Simulation summary

## PtSSe(S-Pt-Se)/PtS<sub>2</sub>, halfway between AbC AcB and AbC BaC, PtSSe on top and its atoms listed from the bottom, stacking notation starts at the bottom, capitals mark anions, common in-plane lattice imposed on the layers
optB86b-vdW results
remark: not checked against measurements; sensitive to the choice of valence shells
energy relative to AbC AcB stacking: 27.85 meV per unit cell
interlayer spacing between the facing atomic planes: 2.898 Å

## regular Al atom (as a self-trapping site) near the interface of amorphous Al2O3 on amorphous InGa3Zn2O8, 1.8 Å deep in the a-Al<sub>2</sub>O<sub>3</sub> layer measured from interface 1, bonded to 4 O
TASK results
remark: one site in one model; shallow levels aren't counted
stable charge across the gap of amorphous InGa3Zn2O8: 0.00 e

## PtAl2 [Fm-3m], neutral Al vacancy, rich limits set by the pure elements or spontaneous vacancies, ignoring other compounds
PBEsol on r2SCAN geometries results
remark: not checked against measurements
formation energy (Pt-rich): 1.21 eV
formation energy (Al-rich): 2.51 eV

## a regular Si-Si bond near the interface of SiO2 on Si(001), 1.6 Å into the Si from interface 2, at a site bonded to 1 O + 3 Si
HSE06 hybrid DFT results
remark: one site in one model
shortest distance across the site, Si-Si (charge state 0): 2.31 Å

## wurtzite AlN [P6<sub>3</sub>mc], O in an interstitial position, N↑ − N↓ equivalent to 0 μB at q = 0 and 1 μB at q = -1
r2SCAN meta-GGA results
remark: one charge is never the lowest (negative U); such values missed their lab check
relaxation energy (charge 0, from the geometry of charge -1): 2.34 eV

## α-quartz GeO2 [P3121], F on O's site next to Y on Ge's site, in its lowest form at each charge
DD-r2SCAN results
remark: not checked against measurements
relaxation volume (charge +1, Fermi level at the valence band top): 12.6 Å³
relaxation volume (charge +1, Fermi level at the conduction band bottom): 20.2 Å³

## amorphous indium zinc oxide with an atomic In:Zn ratio of 1:3, In atom (with a share of the trapped electrons; neighbours O at 2.20, 2.25, 2.26, 2.27 and 2.38 Å; nearest metal Zn at 2.72 Å; 2.13 Å from the defect) at an O vacancy with one H 3.5 Å away (charge -1; as H on metal; the missing O was bonded to 1 In and 3 Zn; the metals nearest to the vacant site are Zn at 1.5 Å, Zn at 2.0 Å, Zn at 2.1 Å, In at 2.1 Å and In at 3.5 Å)
r2SCAN meta-GGA results
remark: such values missed their lab check, which had only other elements; a learned potential made the glass; it may ionize in a larger cell; metals trap two of the electrons, and in HSE06 such forms are almost never as stable as charge +1; the sign means little, as η is near 1
quadrupole coupling C_Q of ¹¹⁵In: 165 MHz
field-gradient asymmetry η: 0.93

## Si [Fd-3m], decohesion at a (111) layer of interstitial iron atoms, Γ_Fe = 1.95 nm⁻² (1 per 4 primitive 2D cells), cell charge q = 0, cleaved between atomic planes spaced by 2.36 Å
r2SCAN meta-GGA results
traction (at a rigid opening of 2.2 Å): 3.10 GPa

## wurtzite ZnO, complex formed by an Ag-on-Zn substitution and a Na-on-Zn substitution, charge 0, spin 1, about Cs symmetry, nucleus: Zn with 4 O at 1.95 to 2.02 Å, 3.25 Å from the atom with the most spin, mean of 2 alike
PBEsol on HSE06 geometries results
remark: the isotropic part lacks core polarization
isotropic ⁶⁷Zn hyperfine coupling a: -3.38 MHz
axial ⁶⁷Zn hyperfine coupling b (A∥ = a + 2b): 0.56 MHz

## cyclo-C(CHCH<sub>3</sub>)CHCHCHCH adsorption structure on CoSi<sub>2</sub>(110) with Co/Si surface termination
r2SCAN+rVV10//rev-vdW-DF2 results
remark: the same calculation in rev-vdW-DF2 missed its lab check
adsorption energy (negative if bound): -2.59 eV
formation energy (against CH4(g) and H2(g)): 6.75 eV

## monoclinic HfO2 [P21/c], La on Hf's site next to Ta on Hf's site, in its lowest form at each charge
HSE06 hybrid DFT results
remark: not checked against measurements
relaxation volume (charge -1, Fermi level at the valence band top): 11.9 Å³
relaxation volume (charge -1, Fermi level at the conduction band bottom): 11.9 Å³

## rock-salt MgO, complex formed by a Ti-on-Mg substitution and a Mg vacancy defect, charge 0, atom: O with 1 Ti at 2.00 Å and 5 Mg at 2.14 to 2.25 Å, 2.0 Å from the defect
r2SCAN meta-GGA results
Bader charge of O (ground state): -1.54 e
change in the Bader charge of O (from the perfect crystal): 0.13 e

## elementary step Zn(Me-amd)* → Zn* + Me-amd* on the Co(0001) surface, Me-amd: N,N'-dimethylacetamidinate
r2SCAN+rVV10//rev-vdW-DF2 results
remark: this method puts whole depositions too far uphill
reaction energy (each species adsorbed separately): -0.34 eV

## interstitial Ta in amorphous Ta<sub>39</sub>Al<sub>14</sub>N<sub>47</sub>, initially placed in the largest voids and relaxed, averaged over sites
PBEsol on r2SCAN geometries results
remark: the same calculation in r2SCAN missed its lab check; a learned potential made the glass; single hops understate the barrier to diffusion
barrier of the easiest single hop: 1.76 eV
solution energy at the easiest hop's saddle (against bulk Ta): 2.74 eV

## Si(ads) on the Pd (111) facet, Si at its most stable site, 1.7 atoms/nm²
rev-vdW-DF2 results
vibrational frequency of Si in the fixed host (lowest of three modes): 218 cm⁻¹
vibrational frequency of Si in the fixed host (middle of three modes): 220 cm⁻¹
vibrational frequency of Si in the fixed host (highest of three modes): 333 cm⁻¹

## α-quartz SiO2 [P3221], C on O's site next to P on Si's site, net spin 0 μB at charge +3 and 1 μB at charge +2
DD-r2SCAN results
remark: one charge is never the lowest (negative U); the pair isn't bound at some charges; an unsure charge correction
transition level above valence band (+3/+2): 2.97 eV
transition level below conduction band (+3/+2): 7.61 eV

## ordered Hf<sub>0.5</sub>Zr<sub>0.5</sub>O<sub>2</sub> [Pc], complex formed by a Sc-on-Hf substitution and a Si-on-Hf substitution, polar orthorhombic phase, Hf and Zr in alternate (001) planes, charge -1, C1 symmetry, local vibrational mode: the highest of 3, mainly a stretch of O-Si
PBEsol at r2SCAN's lattice results
remark: its lab check passed, but had no case like this; the structure may be metastable in r2SCAN
harmonic wavenumber: 839 cm-1

## Si2 Ti1 [Cmcm], interstitial Ar diffusion, path involves Si kick-out, forming Ar_Si
r2SCAN meta-GGA results
remark: not checked against measurements; the lowest interstitial has a host atom off its site, which may take a high barrier to reach; the small cell strains the interstitial, raising its energy; the small cell strains the saddle, raising its energy; one hop wasn't confirmed by a DFT saddle, so a barrier may be higher; a lower path may have been missed; reaching this path from the most stable site may cost more
migration barrier for diffusion along [001] (without zero-point energy): 0.90 eV
migration barrier for diffusion along [001] (with zero-point energy): 0.88 eV

## solid Pt(C8H8NO)2 (C8H8NO has SMILES CC([O-])=Cc1ccccn1), molecular crystal, space group P21/c, 2 formula units per primitive cell, hypothetical packing copied from the Pd analogue
r2SCAN+rVV10//rev-vdW-DF2 results
remark: the same calculation in rev-vdW-DF2 missed its lab check on differences between like compounds; melting and decomposition are ignored
log10 of the vapor pressure in Pa (25 °C): -9.6
log10 of the vapor pressure in Pa (175 °C): -0.5
log10 of the vapor pressure in Pa (225 °C): 1.3
log10 of the vapor pressure in Pa (275 °C): 2.8
sublimation temperature at a vapor pressure of 1 Torr: 524 K

## amorphous gallium zinc oxide with an atomic Ga:Zn ratio of 5:1, O atom (neighbours Ga at 1.81 Å (which has 4 O), Zn at 1.95 Å (5 O), Zn at 2.06 Å (4 O); 2.44 Å from the defect) at an O vacancy with one H 2.9 Å away (charge -1; as H on metal; the missing O was bonded to 3 Ga; the metals nearest to the vacant site are Ga at 1.6 Å, Ga at 1.6 Å, Ga at 2.1 Å, Ga at 3.4 Å and Ga at 3.4 Å)
HSE06 ΔSCF on r2SCAN geometries results
remark: not checked against measurements; a learned potential made the glass; metals trap two of the electrons; without the cell's charged background, about 0.2 eV higher per unit of positive charge
core-level O 1s binding-energy shift (relative to its element's mean in the defect-free film): -0.44 eV

## beta-Si<sub>3</sub>N<sub>4</sub> [P6<sub>3</sub>/m], complex formed by O in an interstitial position and O in an interstitial position, net magnetization 0 μB (q = -2), 1 μB (q = -3), metastable geometry for q = -2
HSE06 hybrid DFT results
remark: a lower electronic state was found; one charge is never the lowest (negative U); the pair isn't bound at some charges; from an extrapolated curve; such barriers missed their lab check, and real ones can be far lower
Marcus capture barrier (electron capture at charge -2): 0.05 eV

## hydroxylated rutile SnO<sub>2</sub>(110) with 4.7 terminal OH and 4.7 bridging OH per nm², reaction O-H* + SnMe(NMe2)3 → O-Sn(NMe2)3* + CH4 (first ligand exchange), 1.29 nm² supercell
RPBE//r2SCAN+rVV10 results
remark: r2SCAN+rVV10 missed its lab check on barriers; a barrierless path may exist; a lower path may exist; other bonds change too; sensitive to the slab's thickness
reverse barrier (from the adsorbed products): 2.44 eV

## H diffusing along the (20-21)[1-210] STGB of hcp Ru
RPBE results
remark: the same calculation in r2SCAN missed its lab check
energy of the substitutional H above the most stable state of H there: 1.50 eV
energy of the interstitial H above the most stable state of H there: 0.00 eV

## reaction Si3H8* → SiH3SiHSiH3* + H* on Si-terminated MnP-type RhSi(011) (axes b < a < c) precovered with 4.4 CH2CHCH2 per nm², supercell area of 1.58 nm²
harmonic transition-state theory on rev-vdW-DF2 results
remark: this method missed its lab check on clean surfaces' barriers; the saddle has no imaginary mode on a rigid slab; the barrier may be too low, as DFT didn't follow the whole path
log10 of the forward rate constant in s⁻¹ (200 °C): -1.2
log10 of the forward rate constant in s⁻¹ (300 °C): 1.0
log10 of the forward rate constant in s⁻¹ (400 °C): 2.6
log10 of the reaction probability per collision from the gas (300 °C, if the layer doesn't block it): -12.0

## amorphous InGaZnO4 of low density (5.53 g/cm³), O atom (neighbours Zn at 1.95 Å (which has 4 O), In at 2.17 Å (3 O), In at 2.19 Å (5 O), In at 2.25 Å (5 O); 2.82 Å from the defect) at an O vacancy holding one H (charge 0; as H on metal; the missing O was bonded to 4 In; nearest metals In at 2.2 Å, In at 2.3 Å, In at 2.6 Å, In at 2.7 Å and Ga at 3.6 Å)
HSE06 on r2SCAN geometries results
remark: not checked against measurements; a learned potential made the glass; this form is never the stable one in HSE06
isotropic ¹⁷O hyperfine coupling: -96.0 MHz
principal ¹⁷O hyperfine value (smallest in size): -77.0 MHz
principal ¹⁷O hyperfine value (middle in size): -77.0 MHz
principal ¹⁷O hyperfine value (largest in size): -133 MHz

## P-4m2 phase of GaAlAs<sub>2</sub> in which zinc substitutes for 12.5% of the aluminum atoms (1.4×10²¹ dopants per cm³), periodically doped ordered alloy, neutral impurities, r2SCAN cell parameters from before doping, excluding SOC
HSE06 on r2SCAN geometries results
remark: not checked against measurements
Fermi level below the valence band edge (undoped host with as many holes in rigid bands): 0.292 eV
density of states at the Fermi level (undoped host with as many holes in rigid bands): 7.4e+21 per eV per cm³

## 5-layer stack of InSe in AbbA BccB AbbA CaaC AbbA stacking, anion positions in capital letters, lowest atomic plane first
r2SCAN+rVV10 results
remark: not checked against measurements
interlayer binding energy (per interface): 14.89 meV/Å²
electrostatic potential step (vacuum above minus below): -0.5 mV
out-of-plane 2D polarization (positive upward): -0.004 pC/m

## amorphous gallium zinc oxide with an atomic Ga:Zn ratio of 2:1, Zn atom (bonded to 4 O; 3.66 Å from the defect) at an O vacancy holding one H (charge +1; as H on metal; the missing O was bonded to 2 Ga and 1 Zn; nearest metals Ga at 1.6 Å, Zn at 1.9 Å, Ga at 2.1 Å, Zn at 3.4 Å and Zn at 3.7 Å)
r2SCAN meta-GGA results
remark: such values missed their lab check; a learned potential made the glass
quadrupole coupling C_Q of ⁶⁷Zn: 30.1 MHz
field-gradient asymmetry η: 0.34

## Si2 Zr1 [Cmcm], free-standing [001] NW (diameter 0.42 nm), modeled as a periodic ZrSi<sub>2</sub> cell of 3 atoms
PBEsol on rescaled r2SCAN geometries results
remark: not checked against measurements
excess energy over the bulk crystal (0 K): 2.360 eV/atom
excess energy per nominal surface area (0 K): 2.40 J/m²

## the aqueous cleavage of the Si-O bond of SiH2(SiH3)-OH (a cluster model of silicon) by water, 3 further explicit waters, in pure water, associative path
ωB97M-V/SMD//B3LYP-D4 results
remark: this method missed its lab check
Gibbs energy of the reactant complex relative to the separated reactants (25 °C): 17.0 kJ/mol
Gibbs energy of the intermediate relative to the separated reactants (adduct, 25 °C): 95.7 kJ/mol
Gibbs energy of the product complex relative to the separated reactants (25 °C): 15.5 kJ/mol

## surface reaction SiHC(CH3)(NCH3)2_ads → SiC(CH3)(NCH3)2_ads + H_ads on NiSi(010) terminated by both Ni and Si atoms (axis convention b < a < c)
r2SCAN+rVV10//rev-vdW-DF2 results
remark: the same calculation in rev-vdW-DF2 missed its lab check; the surface itself rearranges
activation barrier from the adsorbed reactant: 0.44 eV

## Os1 Si1 [Pm-3m], free-standing [110] NW (diameter 1.18 nm), 36 atoms per unit cell, composition Os<sub>18</sub>Si<sub>18</sub>, T = 300 K, transport along the wire axis
PBEsol + non-self-consistent spin-orbit coupling on rescaled r2SCAN geometries results
remark: not checked against measurements; functionals differ widely on its moments; its moments gain little, and may vanish with more k-points
ballistic conductance: 7.50 G₀
ballistic conductance per cross-sectional area: 0.529 ×10¹⁵ S/m²
ratio to the bulk's ballistic conductance per area: 1.55
ratio to the bulk's conductivity (at the same constant relaxation time): 0.452